We ran r2SCAN on omega-Zr and found that its (s$_{11}$ + s$_{12}$) at T = 0 K is 4.53 1/TPa, its elastic compliance S$_{13}$ at 0 K is -0.98 1/TPa and its elastic compliance S$_{33}$ at 0 K is 5.23 1/TPa.
We ran HSE06 + SOC on holes in Au$_{2}$SrF$_{8}$ (#97) (remark: The holes are so heavy that they may hop rather than move in bands, which the calculation assumes) and found that its maximum PF/τ at 300 K is 21 ×10¹⁰ W/(m K² s), its maximum PF/τ at 600 K is 27 ×10¹⁰ W/(m K² s) and its maximum PF/τ at 900 K is 25 ×10¹⁰ W/(m K² s).
We ran r2SCAN on Ru7B3 (P63mc) and found that its plasma frequency ω$_{p}$ is 2.7 eV, its square root of the mean-square Fermi velocity is 0.18 ×10⁶ m/s, its ω$_{log}$ is 19 meV, its α²F(ω)/ω-weighted RMS phonon energy is 25 meV, its product λ⟨ω²⟩ of electron-phonon coupling strength and mean-square phonon energy is 590 meV² and its phonon energy ħω where cumulative λ(ω) reaches λ/2 is 18 meV.
We ran r²SCAN+rVV10 and r²SCAN on HgBaGeSe$_{4}$ (#40) and found that its maximum longitudinal piezoelectric modulus e is 0.21 C/m2, its highest longitudinal piezoelectric charge constant d is 5.8 pC/N, its maximum shear piezoelectric coefficient d is 14.2 pC/N, its magnitude of the hydrostatic piezoelectric coefficient d$_{h}$ is 4.4 pC/N, its maximum longitudinal piezoelectric voltage coefficient is 52.3 mV m/N and its maximum thickness-mode electromechanical coupling coefficient k_t² is 0.7 %.
When Ca2VO4Cl (Pbcm) is calculated with r2SCAN, the high-frequency dielectric constant is 3.34, the vibrational part of the static dielectric constant is 6.47, the real part of the refractive index is 1.83, the birefringence δ is 0.028, the sub-bandgap reflectance is 0.086 and the electronic polarizability α$_{e}$ is 12.9 Å³ per formula unit.
When BaMoO$_{6}$Se (#14) (at 300 K) is calculated with r2SCAN, the cubic force at classical thermal amplitudes (% of harmonic) is 15, the % of heat-carrying phonon scattering from 4ph processes is 12 and the coherences' conductivity κ$_{C}$ as a percentage of total lattice thermal conductivity is 33.
We ran r2SCAN on ScAl2CON (R-3m) and found that its u$_{rms}$ of Sc along c at 298 K is 0.088 angstrom, its Sc RMS displacement ⊥ c at 298 K is 0.056 angstrom, its u$_{rms}$ of Al along c at 298 K is 0.061 angstrom, its Al RMS displacement ⊥ c at 298 K is 0.057 angstrom, its u$_{rms}$ of C along c at 298 K is 0.072 angstrom and its C RMS displacement ⊥ c at 298 K is 0.057 angstrom.
We ran HSE06 + SOC on holes in BeCd$_{3}$Te$_{4}$ (#121) and found that its S (900 K, doping 1e+18 cm⁻³) is 621 μV K⁻¹, its S (900 K, doping 1e+19 cm⁻³) is 424 μV K⁻¹, its S (900 K, doping 1e+20 cm⁻³) is 234 μV K⁻¹ and its S (900 K, doping 1e+21 cm⁻³) is 88 μV K⁻¹.